{"compound": "ZrCo2Zn", "space_group": "Fm-3m", "method": "DFT-r2SCAN", "unscreened plasma frequency [eV]": 3.28, "rms Fermi velocity ⟨v_F²⟩^(1/2) [×10⁵ m/s]": 3.77, "resistivity–mean free path product (ρλ) [×10⁻¹⁶ Ω m²]": 18.6}